DFT results

Al in Fm-3m, No. 225, cobalt atoms randomly occupying aluminum lattice sites, concentration of 2.9 per 100 lattice sites, magnetic moments initialized parallel by DFT-PBEsol → typical Co–Co nearest-neighbor distance 4.32 angstrom, typical shortest Co–Al distance for each Co atom 2.65 angstrom, typical Al–Al nearest-neighbor distance 2.79 angstrom